Computed values

transition-state theory on r2SCAN+rVV10 predicts that MoCl5 adsorbed on a full inhibitor layer of (3-aminopropyl)triethoxysilane (bound by APTES → SiC7H18NO2* + C2H5O*; 1.3 per nm²) on W(110) (clean surface) (1.48 nm² cell, gas at 10 Pa) (remark: not checked against measurements; the adsorbed precursor is ionized, so this holds only at about one per cell; the reference layer relaxed to a lower form; with estimated vibrations) has a log10 of the equilibrium site occupancy (fraction of sites) by the intact molecule at 400 °C, neglecting reactions of 0.0.

transition-state theory on r2SCAN+rVV10 gives the reaction C4H9S* → C4H8 + SH* at a full inhibitor layer of butanethiol (bound by BuSH → C4H9S* + ½ H2; 5.4 per nm²) on Pt(111) (clean surface) (1.67 nm² cell) (remark: this method missed its lab check on layers' densities and losses; a higher saddle may lie on the way; the loss may only thin the layer; the reference surface relaxed to a lower form; with estimated vibrations) a lg(r_net / s⁻¹) per site, competing pathways excluded, T = 150 °C of -6.7, a lg(r_net / s⁻¹) per site, competing pathways excluded, T = 250 °C of -3.0, a lg(r_net / s⁻¹) per site, competing pathways excluded, T = 350 °C of -0.4 and a lg(r_net / s⁻¹) per site, competing pathways excluded, T = 450 °C of 1.4.

transition-state theory on r2SCAN+rVV10 predicts that (1-ethyl-1,4-cyclohexadiene)(ethylbenzene)ruthenium adsorbed on a full inhibitor layer of pyridine (bound by pyridine → C5H4N* + ½ H2; 4.7 per nm²), less one molecule per cell, on Cu(111) (clean surface) (1.48 nm² cell, gas at 10 Pa) (remark: not checked against measurements; with estimated vibrations) has a log10 of the equilibrium site occupancy (fraction of sites) by the intact molecule at 250 °C, neglecting reactions of -7.1.

transition-state theory on optB88-vdW//r2SCAN+rVV10 gives the reaction [C2H5O]* + MoCl5 → Cl* + [C2H5O]MoCl4 at a full inhibitor layer of ethanol (bound by EtOH + OH* → C2H5O* + H2O; 3.4 per nm²), less one molecule per cell, on amorphous WO3, OH coverage 4.1 nm⁻² (native WOx model) (1.46 nm² cell, gas at 10 Pa) (remark: not checked against measurements; a higher saddle may lie on the way; a lower path may exist; an unconfirmed saddle; one patch of a glass that a learned potential made; with estimated vibrations) a lg(r_net / s⁻¹) per site, competing pathways excluded, T = 250 °C of -7.5, a lg(r_net / s⁻¹) per site, competing pathways excluded, T = 400 °C of -6.0 and a lg(r_net / s⁻¹) per site, competing pathways excluded, T = 550 °C of -5.0.

r2SCAN+rVV10 gives the reaction Ru(acac)(CO)2* + H2 → RuH(CO)2* + Hacac on Cu2O(100) with 5.6 bridging OH per nm² (a model of copper's native oxide), carrying the product of O-H* + Ru(acac)2(CO)2 → O-Ru(acac)(CO)2* + Hacac (1.43 nm² cell) (remark: the precursor's own reaction is doubtful; the reference surface relaxed to a lower form; the surface rearranged as it relaxed) an atoms-in-molecules (AIM) charge of the reacting Ru atom at the transition state of 1.20 e.

RPBE//r2SCAN+rVV10 predicts that the reaction 2 C8H17S* → C16H34S* + S* at a full inhibitor layer of 1-octanethiol (bound by OctSH → C8H17S* + ½ H2; 5.6 per nm²) on clean TiN (100) facet (1.78 nm² cell) (remark: r2SCAN+rVV10 missed its lab check on layers' densities and losses; other bonds change too; the products may lie far above their lowest places) has a reaction energy excluding product desorption of 0.35 eV.

r2SCAN+rVV10 gives MoCl5 adsorbed on a full inhibitor layer of (dimethylamino)trimethylsilane (bound by SiMe3(NMe2) + H* → SiC3H9* + C2H7N; 3.3 per nm²), less one molecule per cell, on Si0.5Ge0.5(100):OH,H with OH on Si and H on Ge in each dimer, alternating sides along the row (1.22 nm² cell) (remark: an electron may have moved between the precursor and the surface; one random arrangement of the alloy) a closest Cl···H contact, Cl of the molecule to H of the surface of 2.13 Å and a height of the precursor Mo atom above the topmost heavy atom of the undisturbed layer of 0.5 Å.

transition-state theory on r2SCAN+rVV10 gives the reaction Ru(C5H5)(CO)2* + H2 → RuH(C5H5)(CO)2* + H* (with that H on an atom that held the fragment) on amorphous TiO2 with 4.1 OH per nm², carrying the product of O-H* + RuCpEt(CO)2 → O-Ru(C5H5)(CO)2* + C2H6 (1.46 nm² cell, gas at 10 Pa) (remark: not checked against measurements; a product has no bond to the surface, and might desorb; one patch of a glass that a learned potential made; other bonds change too) a log10 of the reverse rate constant in s⁻¹ at 250 °C of -3.4.

transition-state theory on HSE06-D3(BJ)//r2SCAN+rVV10 gives the reaction Ru(acac)2(CO)2 → RuC12H14O6* (in which its C bonds to the surface's O; Ru(acac)2(CO)2 = bis(acetylacetonato)dicarbonylruthenium) on hydroxylated m-ZrO2(-111) with 4.5 bridging OH/nm² (1.33 nm² cell, gas at 10 Pa) (remark: r2SCAN+rVV10 missed its lab check on sticking probabilities; crowded by its periodic images; includes a rearrangement of the surface; the adsorbed molecule has a nearly broken bond; the saddle may be that of another motion; with estimated vibrations) a log10[k(250 °C)/s⁻¹] for the adsorbed precursor state reacting of -11.7.

transition-state theory on optB88-vdW//r2SCAN+rVV10 predicts that bis(cyclopentadienyl)nickel adsorbed on amorphous Si3N4 with 4.3×10¹⁴ cm⁻² NH2 and 4.3×10¹⁴ cm⁻² NH (1.16 nm² cell, gas at 10 Pa) (remark: not checked against measurements; one patch of a glass that a learned potential made; the slab has a lower form) has a log10 of the equilibrium site occupancy (fraction of sites) by the intact molecule at 250 °C, neglecting reactions of -5.4.

rev-vdW-DF2//r2SCAN+rVV10 predicts that the reaction InCp → C5H4In* + H* (by C-H scission; InCp = (cyclopentadienyl)indium) at a full inhibitor layer of butanethiol (bound by BuSH → C4H9S* + ½ H2; 5.9 per nm²), less one molecule per cell, on bare Mo(110) (1.54 nm² cell) (remark: not checked against measurements; from a constrained structure, not a true saddle; the top may be a constrained point on the way into the layer) has a ΔE‡ relative to the separated reactants of 0.36 eV and a change in transition-state energy due to the inhibitor (inhibited − uninhibited, most favorable site on each) of 2.35 eV.

rev-vdW-DF2//r2SCAN+rVV10 predicts that the reaction Hf(NMe2)4 → HfC8H24N4(H)* (in which the surface's O-H bond parts, with what it took from the surface in brackets; Hf(NMe2)4 = tetrakis(dimethylamido)hafnium) at a full inhibitor layer of p-toluidine (bound by toluidine + OH* → C7H8N* + H2O; 4.2 per nm²) on amorphous HfO2 film surface with an areal OH density of 6.7/nm² (1.19 nm² cell) (remark: not checked against measurements; a product has no bond to the surface, and might desorb; one patch of a glass that a learned potential made; other bonds change too) has a reaction energy to the adsorbed products, relative to the separated reactants of 0.62 eV.

transition-state theory on r2SCAN+rVV10 gives the reaction [C9H17N2]* + Ru(tmm)(CO)3 → [C9H17N2]Ru(tmm)(CO)2* + CO (Ru(tmm)(CO)3 = tricarbonyl(trimethylenemethane)ruthenium) at a full inhibitor layer of 1,3-diisopropylimidazol-2-ylidene (bound by IiPr + H* → C9H17N2*; 0.7 per nm²) on methylated amorphous SiO2 with 2.8 Si-CH3/nm² and 1.4 OH/nm² (model of SiOCH) (1.45 nm² cell, gas at 10 Pa) (remark: not checked against measurements; a higher saddle may lie on the way; a product has no bond to the surface, and might desorb; an upper limit; assumes that the by-product leaves freely; from a constrained structure, not a true saddle; one patch of a glass that a learned potential made; the final products' energy is unknown; the slab may have a lower form; with estimated vibrations) a lg(r_net / s⁻¹) per site, competing pathways excluded, T = 150 °C of -24.9, a lg(r_net / s⁻¹) per site, competing pathways excluded, T = 250 °C of -20.3 and a lg(r_net / s⁻¹) per site, competing pathways excluded, T = 350 °C of -17.1.

transition-state theory on HSE06-D3(BJ)//r2SCAN+rVV10 predicts that the reaction [C6H6N]* + Ru(EtCp)2 → EtCp* + [C6H6N]Ru(EtCp) (Ru(EtCp)2 = bis(ethylcyclopentadienyl)ruthenium) at a full inhibitor layer of aniline (bound by aniline + OH* → C6H6N* + H2O; 4.9 per nm²) on hydroxylated wurtzite ZnO(0001), with 5.6 bridging OH per nm² (1.44 nm² cell, gas at 10 Pa) (remark: not checked against measurements; a surface atom is drawn up, over an unknown barrier; from a constrained structure, not a true saddle; the polar slab has an unscreened field; with estimated vibrations) has an activation energy of the reaction from the adsorbed state, from the local Arrhenius slope at 250 °C of 6.17 eV, a log10[k(250 °C)/s⁻¹] for the adsorbed precursor state reacting of -45.8 and a log10 of the reactive uptake coefficient at 250 °C of -57.4.

transition-state theory on HSE06-D3(BJ)//r2SCAN+rVV10 gives the reaction [C2H5O]* + MoO2Cl2 → Cl* + [C2H5O]MoO2Cl at a full inhibitor layer of ethanol (bound by EtOH + OH* → C2H5O* + H2O; 3.4 per nm²), less one molecule per cell, on amorphous MoO3 with 4.1 × 10¹⁴ OH/cm² (model of Mo native oxide) (1.46 nm² cell, gas at 10 Pa) (remark: not checked against measurements; in the adsorbed product the ligand only bridges to the surface; one patch of a glass that a learned potential made; with estimated vibrations) a −k_B d ln k_des/d(1/T) of the gaseous product at 400 °C of 0.86 eV and a log10 k in s⁻¹ for the product desorption step at 400 °C of 12.9.

transition-state theory on optB88-vdW//r2SCAN+rVV10 predicts that the reaction Ru(tmm)(CO)3 → Ru(tmm)(CO)2* + CO* (Ru(tmm)(CO)3 = tricarbonyl(trimethylenemethane)ruthenium) at a full inhibitor layer of acetone (bound by acetone → C3H5O* + ½ H2; 4.4 per nm²) on Ru(0001) (clean surface) (1.57 nm² cell, gas at 10 Pa) (remark: not checked against measurements; from a constrained structure, not a true saddle; the inhibitors move aside, over an unknown barrier; the top may be a constrained point on the way into the layer; with estimated vibrations) has a lg(r_net / s⁻¹) per site, competing pathways excluded, T = 150 °C of 3.2, a lg(r_net / s⁻¹) per site, competing pathways excluded, T = 250 °C of 2.4 and a lg(r_net / s⁻¹) per site, competing pathways excluded, T = 350 °C of 1.8.

transition-state theory on optB88-vdW//r2SCAN+rVV10 gives HfCl4 adsorbed on a full inhibitor layer of (dimethylamino)trimethylsilane (bound by SiMe3(NMe2) → SiC5H14N* + ½ H2; 1.9 per nm²), less one molecule per cell, on distorted bare cubic TaN(100) surface (1.54 nm² cell) (remark: not checked against measurements; its electronic state is in doubt; the ideal slab's distortion is peculiar to this cell; with estimated vibrations) an Arrhenius activation energy of molecular desorption at 250 °C of 2.84 eV, a log10 of the molecular desorption rate constant in s⁻¹ at 150 °C of -15.8, a log10 of the molecular desorption rate constant in s⁻¹ at 250 °C of -9.4 and a log10 of the molecular desorption rate constant in s⁻¹ at 350 °C of -5.0.

r2SCAN+rVV10 gives the reaction O-H* + Hf(MeCp)2Me(OMe) → O-Hf(MeCp)2Me* + MeOH (Hf(MeCp)2Me(OMe) = methoxo(methyl)bis(methylcyclopentadienyl)hafnium) on (2×1)-reconstructed Si(100) with each dimer capped by one OH and one H (OH groups all on the same side of the row) (1.18 nm² cell) a d(Hf–O) of the new bond in the product of 2.00 Å.

optB88-vdW//r2SCAN+rVV10 predicts that the reaction O-[C3H9Si]* + HfCl4 → O-HfCl3* + [C3H9Si]Cl at a full inhibitor layer of (dimethylamino)trimethylsilane (bound by SiMe3(NMe2) + H* → SiC3H9* + C2H7N; 2.8 per nm²) on wurtzite-type CoO(0001) surface with a bridging OH coverage of 5.7 nm⁻² (model of the native oxide of Co) (1.40 nm² cell) (remark: not checked against measurements; this method nearly closes the oxide's gap) has a ΔE‡ relative to the separated reactants of 0.90 eV and a ΔE‡ (from the adsorbed state) of 1.34 eV.

r2SCAN+rVV10 predicts that the reaction Hf(NMe2)4 → C8H23HfN4* + H* (by C-H scission; Hf(NMe2)4 = tetrakis(dimethylamido)hafnium) at a full inhibitor layer of aniline (bound by aniline → C6H6N* + ½ H2; 3.0 per nm²) on bare Rh(111) (0.99 nm² cell) (remark: r2SCAN+rVV10's magnetism here may be an artefact) has an atoms-in-molecules (AIM) charge of the reacting Rh atom at the transition state of -0.01 e, an atoms-in-molecules (AIM) charge of the reacting C atom at the transition state of 0.62 e and an atoms-in-molecules (AIM) charge of the reacting H atom at the transition state of -0.16 e.

transition-state theory on rev-vdW-DF2//r2SCAN+rVV10 predicts that the reaction Si-H* + Hf(NEtMe)4 → Si-NEtMe* + HfH(NEtMe)3 (Hf(NEtMe)4 = tetrakis(ethylmethylamido)hafnium) on 4H-SiC(0001) slab with every top-layer silicon atom terminated by one hydrogen atom (1.56 nm² cell, gas at 10 Pa) (remark: this method missed its lab check on sticking probabilities; a lower path may exist; on the hexagonally stacked one of this polytype's two terraces; with estimated vibrations) has a lg(r_net / s⁻¹) per site, competing pathways excluded, T = 150 °C of -31.0, a lg(r_net / s⁻¹) per site, competing pathways excluded, T = 250 °C of -26.1, a lg(r_net / s⁻¹) per site, competing pathways excluded, T = 350 °C of -22.7 and a lg(r_net / s⁻¹) per site, competing pathways excluded, T = 450 °C of -20.2.

transition-state theory on rev-vdW-DF2//r2SCAN+rVV10 gives the reaction Si2H6 → SiH2(SiH3)* + H* (with one of the surface's OH pulled off it and onto the Si, so that the unit has no bond to the surface) on amorphous Al2O3 film surface with an areal OH density of 7.2/nm² (1.11 nm² cell, gas at 10 Pa) (remark: this method missed its lab check on sticking probabilities; a lower path may exist; includes a surface proton's move; one patch of a glass that a learned potential made; the saddle may be that of another motion; the slab has a lower form; with estimated vibrations) a log10[k(250 °C)/s⁻¹] for the adsorbed precursor state reacting of -1.1.

r2SCAN+rVV10 predicts that the reaction Mo(cht)(CO)2* + H2 → Mo(cht)(CO)(H2)* + CO on AlN(0001), with NH2 on three in four of the top Al atoms and NH3 on the rest, carrying the product of Mo(cht)(CO)3 → Mo(cht)(CO)2* + CO (1.00 nm² cell) (remark: not checked against measurements; the polar slab has an unscreened field) has a reaction energy to the adsorbed products, relative to the separated reactants of 1.42 eV, a reaction energy from the separated reactants to the separated products of 1.61 eV and a desorption energy of the gaseous by-product of 0.19 eV.